tetragonal NaFr2I [P4/mmm]; r2SCAN+rVV10; mean Bader charge (Fr) 0.63 e; mean Bader charge (Na) -0.40 e; mean Bader charge (I) -0.86 e
cubic PuB12 [Fm-3m]; DFT (r2SCAN); mean Bader charge (Pu) 1.67 e; mean Bader charge (B) -0.14 e
triclinic Ba2FeB2O6 [P-1]; r2SCAN+U; mean Bader charge (Ba) 1.61 e; mean Bader charge (Fe) 1.51 e; mean Bader charge (B) 2.39 e; mean Bader charge (O) -1.58 e
Sc6ZrAl [Cmmm]; DFT (r2SCAN); mean Bader charge (Sc) 0.84 e; mean Bader charge (Zr) -2.34 e; mean Bader charge (Al) -2.33 e
Li4Pa3HfSe8 [R-3m]; DFT (r2SCAN); mean Bader charge (Li) 0.91 e; mean Bader charge (Pa) 1.79 e; mean Bader charge (Hf) 1.84 e; mean Bader charge (Se) -1.36 e
Ca2Pt3Sn5 [Cmc21]; DFT (r2SCAN); mean Bader charge (Ca) 1.39 e; mean Bader charge (Pt) -1.47 e; mean Bader charge (Sn) 0.32 e
orthorhombic ZnPt2NiSc2 [Ibam]; DFT (r2SCAN); mean Bader charge (Sc) 1.67 e; mean Bader charge (Ni) -0.08 e; mean Bader charge (Pt) -1.76 e; mean Bader charge (Zn) 0.26 e
tetragonal IrTiBa [P4/nmm]; DFT (r2SCAN); mean Bader charge (Ba) 1.04 e; mean Bader charge (Ti) 1.36 e; mean Bader charge (Ir) -2.40 e
orthorhombic V2Ta2TiB6 [Cmmm]; DFT (r2SCAN); mean Bader charge (Ti) 1.54 e; mean Bader charge (Ta) 1.16 e; mean Bader charge (V) 1.05 e; mean Bader charge (B) -0.99 e
monoclinic PaInBr6 [C2/m]; r2SCAN+rVV10; mean Bader charge (In) 0.80 e; mean Bader charge (Pa) 2.42 e; mean Bader charge (Br) -0.54 e
Y3CuSe6 [P21/m]; DFT (r2SCAN); mean Bader charge (Y) 1.95 e; mean Bader charge (Cu) 0.30 e; mean Bader charge (Se) -1.03 e
Hf3VGa2N2 [P3m1]; DFT (r2SCAN); mean Bader charge (Hf) 1.55 e; mean Bader charge (V) 1.22 e; mean Bader charge (Ga) -1.00 e; mean Bader charge (N) -1.93 e
orthorhombic AlSBr [Pca21]; r2SCAN+rVV10; mean Bader charge (Al) 2.35 e; mean Bader charge (S) -1.59 e; mean Bader charge (Br) -0.76 e
orthorhombic SnLa2O2S3 [Pnma]; DFT (r2SCAN); mean Bader charge (La) 2.09 e; mean Bader charge (Sn) 1.60 e; mean Bader charge (O) -1.34 e; mean Bader charge (S) -1.03 e
TlBa2LaCu2O7 [Pmm2]; r2SCAN+U; mean Bader charge (Tl) 1.36 e; mean Bader charge (Ba) 1.57 e; mean Bader charge (La) 2.12 e; mean Bader charge (Cu) 1.09 e; mean Bader charge (O) -1.26 e
orthorhombic AuPd6Mn2 [Fmmm]; DFT (r2SCAN); mean Bader charge (Mn) 0.94 e; mean Bader charge (Pd) -0.24 e; mean Bader charge (Au) -0.43 e
tetragonal Zn8Co4Mg [I4/mmm]; DFT (r2SCAN); mean Bader charge (Mg) 1.62 e; mean Bader charge (Co) -0.31 e; mean Bader charge (Zn) -0.05 e
orthorhombic InY2As [Cmcm]; r2SCAN+rVV10; mean Bader charge (Y) 1.69 e; mean Bader charge (In) -1.43 e; mean Bader charge (As) -1.94 e
monoclinic IrO5P [C2/c]; DFT (r2SCAN); mean Bader charge (Ir) 2.20 e; mean Bader charge (P) 3.88 e; mean Bader charge (O) -1.22 e
Ba8AgAu4 [C2/m]; DFT (r2SCAN); mean Bader charge (Ba) 0.93 e; mean Bader charge (Ag) -1.51 e; mean Bader charge (Au) -1.48 e
rhombohedral Ra2NCl [R-3m]; r2SCAN+rVV10; mean Bader charge (Ra) 1.39 e; mean Bader charge (N) -1.92 e; mean Bader charge (Cl) -0.87 e
langasite-type Zn3La3Ge2SbO14; DFT (r2SCAN); mean Bader charge (La) 2.24 e; mean Bader charge (Zn) 1.35 e; mean Bader charge (Ge) 2.39 e; mean Bader charge (Sb) 3.05 e; mean Bader charge (O) -1.33 e
tetragonal Fe4Nb5P4 [I4/m]; DFT (r2SCAN); mean Bader charge (Nb) 1.00 e; mean Bader charge (Fe) 0.19 e; mean Bader charge (P) -1.44 e
Sr3Rh2Pd2As4 [P-3m1]; DFT (r2SCAN); mean Bader charge (Sr) 1.43 e; mean Bader charge (Rh) -0.27 e; mean Bader charge (Pd) -0.65 e; mean Bader charge (As) -0.61 e
monoclinic SnZnAu6Ba2 [C2/m]; DFT (r2SCAN); mean Bader charge (Ba) 1.42 e; mean Bader charge (Au) -0.65 e; mean Bader charge (Zn) 0.49 e; mean Bader charge (Sn) 0.54 e
orthorhombic CuYPbTe3 [Cmcm]; r2SCAN+rVV10; mean Bader charge (Pb) 0.89 e; mean Bader charge (Y) 1.83 e; mean Bader charge (Cu) 0.13 e; mean Bader charge (Te) -0.95 e
hexagonal ZnPtNb [P63/mmc]; DFT (r2SCAN); mean Bader charge (Nb) 1.11 e; mean Bader charge (Pt) -1.33 e; mean Bader charge (Zn) 0.22 e
tetragonal Ni4MgSi2 [I4/mcm]; DFT (r2SCAN); mean Bader charge (Mg) 1.62 e; mean Bader charge (Ni) -0.57 e; mean Bader charge (Si) 0.33 e
rhombohedral TiAg2I6O18 [R-3]; DFT (r2SCAN); mean Bader charge (Ag) 0.79 e; mean Bader charge (Ti) 2.39 e; mean Bader charge (I) 2.70 e; mean Bader charge (O) -1.12 e
V3AlC [Cmcm]; DFT (r2SCAN); mean Bader charge (V) 0.81 e; mean Bader charge (Al) -0.52 e; mean Bader charge (C) -1.91 e
hexagonal Ga3Sc [P63/mmc]; DFT (r2SCAN); mean Bader charge (Sc) 1.45 e; mean Bader charge (Ga) -0.48 e
orthorhombic Ga5RhLa2 [Cmcm]; DFT (r2SCAN); mean Bader charge (La) 1.48 e; mean Bader charge (Rh) -1.22 e; mean Bader charge (Ga) -0.35 e